Ti4NiBi2 (I4/mcm), (101) surface, 10.8 Å film; BEEF-vdW (remark: doubtful); work function Φ: 3.89 eV
Ti5MoCu2 (I4/mmm), (100) surface, 8.9 Å film; HSE06; theoretical electronic band gap: 0.00 eV